Calculated properties

PBE predicts that trigonal Ga4PAs3 (P3m1) (at a pressure of 3 GPa) has a hole effective mass m_h* harmonically averaged over directions of 0.131 m0.

PBEsol predicts that KLaHf2O6 (Amm2) (at 2 GPa) has a hole effective mass m_h* harmonically averaged over directions of 1.305 m0.

PBEsol predicts that monoclinic SnCdSi2O7 (C2) (+1.5% isotropic strain within the (001) plane) has a hole effective mass m_h* harmonically averaged over directions of 2.086 m0.

PBEsol predicts that trigonal Ge2Si (P3m1) (ε = +1.5% along [11-20], all other strain components zero) (remark: doubtful: the gap is so narrow that the bands may be inverted) has a hole effective mass m_h* harmonically averaged over directions of 0.072 m0.

PBE+D3(BJ) gives demicheleite-(Br) (BiSBr) (-1.5% isotropic strain within the (100) plane) a hole effective mass m_h* harmonically averaged over directions of 0.811 m0, an energy relative to the unstrained structure of 2.455 meV atom⁻¹ and a mean biaxial stress (tension positive) of -0.971 GPa.

r²SCAN predicts that monoclinic Al8P5As3 (Pm) has a hole effective mass m_h* harmonically averaged over directions of 0.381 m0.

PBEsol predicts that rhombohedral GaAl4N5 (R3m) (-1.6% isotropic strain within the (0001) plane) has a hole effective mass m_h* harmonically averaged over directions of 0.681 m0, an energy relative to the unstrained structure of 8.664 meV atom⁻¹ and a mean biaxial stress (tension positive) of -8.195 GPa.

PBE gives tetragonal Hf2GeSiO8 (I-4) (-2% isotropic strain within the (100) plane) (remark: doubtful) a hole effective mass m_h* harmonically averaged over directions of 1.341 m0 and an energy relative to the unstrained structure of 9.822 meV atom⁻¹.

mBJ gives Mg2InGa3O8 (R-3m) (remark: doubtful) a hole effective mass m_h* harmonically averaged over directions of 1.862 m0.

PBEsol predicts that rhombohedral VBiLi2O6 (R3) (remark: doubtful) has a hole effective mass m_h* harmonically averaged over directions of 1.672 m0.

PBE predicts that tetragonal ZrHfPb2O6 (P4/mmm) (lattice parameters set to Pb2HfTiO6 values) (remark: doubtful) has a hole effective mass m_h* harmonically averaged over directions of 0.444 m0.

r²SCAN predicts that rhombohedral SnCs2Br3I3 (R3m) (+1% isotropic strain within the (11-20) plane) has a hole effective mass m_h* harmonically averaged over directions of 0.835 m0, an energy relative to the unstrained structure of 0.433 meV atom⁻¹ and a mean biaxial stress (tension positive) of 0.198 GPa.